{"compound": "self-trapped-hole peroxide state (q = +2) in amorphous InGaZnO4 quenched at 3 K/ps", "system": "on atoms no more than a few Å from an O site at the VB top that originally had one Zn–O bond of 1.86 Å and In–O bonds of 2.03 and 2.10 Å", "method": "HISS", "remark": "a learned potential made the glass; not checked against measurements, and a related check on crystals missed; a single hole may be bound too weakly; one site in one model", "effective U of the defect [eV]": -1.51}
{"compound": "a Si vacancy near the interface of SiO2 on 4H-SiC(11-20)", "system": "6.8 Å into the 4H-SiC from interface 2, at a site bonded to 4 C", "method": "HSE06 hybrid DFT", "remark": "one site in one model; this method missed its lab check", "disproportionation energy U_eff for 2 D^q → D^(q+1) + D^(q−1), q = -2 [eV]": 0.31, "disproportionation energy U_eff for 2 D^q → D^(q+1) + D^(q−1), q = -3 [eV]": 0.49}
{"compound": "extra hydrogen atom in an interstitial position near the (001) Si/SiO2 boundary (atomistic model 2)", "system": "within amorphous SiO2, 5.3 Å off interface 1, attached to 1 O in charge state q = +1, to 1 Si in charge state q = -1", "method": "HSE06 hybrid DFT", "remark": "one site in one model; its depth differs with its charge; this method missed its lab check", "disproportionation energy U_eff for 2 D^q → D^(q+1) + D^(q−1), q = 0 [eV]": -1.04}
{"compound": "self-trapped holes (a peroxide at charge +2) in amorphous In-Ga-Zn oxide (In:Ga:Zn = 3:2:1)", "system": "on atoms within a few Å of an O site at the top of the valence band, originally bonded to In at 2.01 Å, In at 2.04 Å, In at 2.11 Å", "method": "HISS", "remark": "a learned potential made the glass; not checked against measurements, and a related check on crystals missed; a single hole may be bound too weakly; one site in one model", "effective U of the defect [eV]": -0.70}
{"compound": "V_O near the Al2O3/GaN(0001) interface", "system": "depth 1.7 Å in a-Al2O3 from interface 2 with the N face (000-1) of GaN, site with 3 Al neighbours", "method": "HSE06 hybrid DFT", "remark": "one site in one model; the defect moves or rebonds away from this site; a lower structure may be missing; this method missed its lab check", "disproportionation energy U_eff for 2 D^q → D^(q+1) + D^(q−1), q = +1 [eV]": -0.73}
{"compound": "amorphous In-Zn-O (In:Zn = 2:1) containing one interstitial O2 molecule", "system": "average over sites adjacent to voids", "method": "DD-PBE0", "remark": "a learned potential made the glass; not checked against measurements, and a related check on crystals missed", "effective U of the defect [eV]": 0.37}